First-principles data

We ran HSE06 on rutile GeO2 [P42/mnm] (+6.75% shear strain between [001] and [110]) (remark: doubtful: two programs disagree under PBEsol) and found that its computed band gap is 3.78 eV. Experimentally, unstrained GeO2 (rutile, P42/mnm) has a band gap of 4.6 eV.
When InHCl [I4/mmm, no. 139] (P = 6 GPa) is calculated with GW (G0W0 from r²SCAN), the computed band gap is 3.34 eV.
When MoHf₂ [P-3m1, no. 164] is calculated with BEEF-vdW, the computed band gap is 0.00 eV.
When B5P2AsBiSb [P1] is calculated with LDA, the computed band gap is 1.03 eV.
When Nb₃Si₂ [P4/mbm, no. 127] is calculated with HSE06, the computed band gap is 0.00 eV.
When In₂NiRh [P4/mmm, no. 123] is calculated with HSE06, the computed band gap is 0.00 eV.
When ZnPt₃VNb [I4/mmm, no. 139] is calculated with r²SCAN+SOC, the computed band gap is 0.00 eV.
When AgNaF₂ [P2₁/m, no. 11] (+2% [100] uniaxial strain) is calculated with evGW@r²SCAN, the computed band gap is 4.39 eV.
When MgAg₂GeSe₂Te₂ [C2, no. 5] (using the Ag₂CdGeSe₂Te₂ cell parameters) is calculated with r²SCAN, the computed band gap is 0.47 eV.
We ran HSE12s+SOC on BaAgN2 [P4/mmm] and found that its computed band gap is 0.00 eV.
We ran PBEsol on RhLaGe [I4₁md, no. 109] and found that its computed band gap is 0.00 eV.
We ran HSE06 on CrTa₅ [C2/m, no. 12] and found that its computed band gap is 0.00 eV.
We ran PBEsol on GeZr₂S₃Se₃ [P3m1, no. 156] and found that its computed band gap is 0.00 eV.
We ran HSE06 on Cd₂Pb₂S₃Te [Cm, no. 8] (remark: doubtful: the k-points may have missed a band edge, or a crossing of bands) and found that its computed band gap is 1.29 eV.
When ZnRbAs [P6₃/mmc, no. 194] is calculated with PBEsol, the computed band gap is 0.29 eV.
We ran PBEsol on GaZnRhIr [F-43m, no. 216] ((110)-plane biaxial strain: +1.5%) and found that its computed band gap is 0.00 eV.